[SevenNet-0 (machine-learned potential)] NiFeSb2O8 in Cmmm, orthorhombic: frequency of the lowest Γ-point optical mode (negative values denote imaginary frequencies) = 118.0 cm⁻¹
[PBEsol] CsKZn2As2 in P-3m1, trigonal: frequency of the lowest Γ-point optical mode (negative values denote imaginary frequencies) = 41.87 cm⁻¹
[PBEsol] HfTi2P4 in Immm: frequency of the lowest Γ-point optical mode (negative values denote imaginary frequencies) = 77.73 cm⁻¹
[PET-OMat-S (machine-learned potential)] Co3PtCu3 in Imm2: frequency of the lowest Γ-point optical mode (negative values denote imaginary frequencies) = 59.01 cm⁻¹
[r2SCAN] ordered Hf0.5Zr0.5Si in P4/mmm, tetragonal, +3% uniaxial strain along [100], other dimensions held: frequency of the lowest Γ-point optical mode (negative values denote imaginary frequencies) = 98.01 cm⁻¹
[PBEsol] Y4As3P in Pm-3m: frequency of the lowest Γ-point optical mode (negative values denote imaginary frequencies) = 96.52 cm⁻¹
[PET-OMat-S (machine-learned potential)] FeCo4Pt in P6/mmm, hexagonal: frequency of the lowest Γ-point optical mode (negative values denote imaginary frequencies) = 111.0 cm⁻¹
[PET-OMat-S (machine-learned potential)] Fe2RuAl3 in P4/mmm, tetragonal: frequency of the lowest Γ-point optical mode (negative values denote imaginary frequencies) = 135.2 cm⁻¹
[PET-OMat-S (machine-learned potential)] Tl3MnCl5 in I4/mcm, tetragonal: frequency of the lowest Γ-point optical mode (negative values denote imaginary frequencies) = -40.55 cm⁻¹
[BLYP] CsInBiH in P3m1, trigonal: frequency of the lowest Γ-point optical mode (negative values denote imaginary frequencies) = 40.75 cm⁻¹
[PET-OMat-S+D3(BJ) (machine-learned potential)] ScAlPAs in Cm, monoclinic: frequency of the lowest Γ-point optical mode (negative values denote imaginary frequencies) = 48.74 cm⁻¹
[MACE-MPA-0 (machine-learned potential)] Ca2SnTe3 in P-3m1, trigonal: frequency of the lowest Γ-point optical mode (negative values denote imaginary frequencies) = 43.31 cm⁻¹
[HSE12s] CdZn3S2Se2 in Pmm2, orthorhombic: frequency of the lowest Γ-point optical mode (negative values denote imaginary frequencies) = 52.38 cm⁻¹
[MACE-MPA-0 (machine-learned potential)] CrRu2Ir6 in C2/m, monoclinic: frequency of the lowest Γ-point optical mode (negative values denote imaginary frequencies) = 91.83 cm⁻¹
[PET-OMat-S (machine-learned potential)] Ba3Ag3Cd2GaGe6 in F222, orthorhombic: frequency of the lowest Γ-point optical mode (negative values denote imaginary frequencies) = 28.38 cm⁻¹
[PBEsol] LaSiNbO6 in P-31c, trigonal: frequency of the lowest Γ-point optical mode (negative values denote imaginary frequencies) = 84.56 cm⁻¹, direction-averaged optical dielectric constant = 4.465, polarization-averaged long-wavelength refractive index = 2.113, refractive index difference n_e − n_o = -0.120
[PET-MAD-S 1.6 (machine-learned potential)] K2TiPoO6 in Fm-3m, cubic: frequency of the lowest Γ-point optical mode (negative values denote imaginary frequencies) = 133.8 cm⁻¹
[PET-OMat-S (machine-learned potential)] InPS3Se in P1, triclinic: frequency of the lowest Γ-point optical mode (negative values denote imaginary frequencies) = 51.19 cm⁻¹
[PET-OMAD-S+D3(BJ) (machine-learned potential)] C7H10O5 in P21: frequency of the lowest Γ-point optical mode (negative values denote imaginary frequencies) = 45.18 cm⁻¹
[PET-OMat-S (machine-learned potential)] Ti2NbWC3 in Cm, monoclinic: frequency of the lowest Γ-point optical mode (negative values denote imaginary frequencies) = 156.1 cm⁻¹
[r2SCAN+D3(BJ)] COS in R3m: frequency of the lowest Γ-point optical mode (negative values denote imaginary frequencies) = 103.4 cm⁻¹
[PET-OMAD-S (machine-learned potential)] Ag3BrI2 in Imm2: frequency of the lowest Γ-point optical mode (negative values denote imaginary frequencies) = 19.66 cm⁻¹
[MACE-MPA-0 (machine-learned potential)] Ga2AsTe in P6_3/mmc, hexagonal: frequency of the lowest Γ-point optical mode (negative values denote imaginary frequencies) = 29.41 cm⁻¹
[PBEsol] C3H9Br2IO in C2/c: frequency of the lowest Γ-point optical mode (negative values denote imaginary frequencies) = 16.09 cm⁻¹, direction-averaged optical dielectric constant = 3.369, polarization-averaged long-wavelength refractive index = 1.835
[SevenNet-0 (machine-learned potential)] Sr4AuIn3 in Pmm2, orthorhombic: frequency of the lowest Γ-point optical mode (negative values denote imaginary frequencies) = 25.32 cm⁻¹
[HSE06] Nb2TaAu2 in I4/mmm: frequency of the lowest Γ-point optical mode (negative values denote imaginary frequencies) = 97.44 cm⁻¹
[r2SCAN] Mn3Ru4Zn in R-3m (remark: doubtful): frequency of the lowest Γ-point optical mode (negative values denote imaginary frequencies) = 122.1 cm⁻¹
[LDA] Sn3As4 in P-43m, cubic, at 1 GPa: frequency of the lowest Γ-point optical mode (negative values denote imaginary frequencies) = 59.70 cm⁻¹
[PBEsol] Yb4Bi2O in I4/mmm, tetragonal: frequency of the lowest Γ-point optical mode (negative values denote imaginary frequencies) = 52.90 cm⁻¹, onset energy of strong light absorption (abs. coeff. 10/μm) = 1.409 eV, optical reflectance for 589 nm light = 36.32 %, real refractive index (589 nm) = 3.596, Im(ñ) at 589 nm = 1.211, real refractive index (193 nm) = 1.263
[PET-MAD-S 1.6 (machine-learned potential)] TaRh in Cmmm, orthorhombic: frequency of the lowest Γ-point optical mode (negative values denote imaginary frequencies) = -72.76 cm⁻¹
[MACE-MPA-0+D3(BJ) (machine-learned potential)] Mg5HgS4Te2 in P3m1, trigonal: frequency of the lowest Γ-point optical mode (negative values denote imaginary frequencies) = 17.75 cm⁻¹
[LDA] RbScTe2 in R-3m, rhombohedral: frequency of the lowest Γ-point optical mode (negative values denote imaginary frequencies) = 77.58 cm⁻¹